DFT results

* low-density a-InGaZnO4 (ρ = 5.24 g/cm³), In atom (with a share of the trapped electrons; neighbours O at 2.09, 2.19, 2.21 and 2.57 Å; nearest metal In at 2.74 Å; 1.56 Å from the defect) at an O vacancy holding one H (charge -1; as H on metal; the missing O was bonded to 2 In and 1 Ga; nearest metals In at 1.6 Å, In at 2.0 Å, In at 2.9 Å, In at 3.5 Å and Ga at 3.5 Å): LAK ΔSCF on r²SCAN geometries (remark: not checked against measurements; a learned potential made the glass; metals trap two of the electrons, and in HSE06 such forms are almost never as stable as charge +1; without the cell's charged background, about 0.2 eV higher per unit of positive charge) core-level In 3d binding-energy shift (relative to its element's mean in the defect-free film) -0.24 eV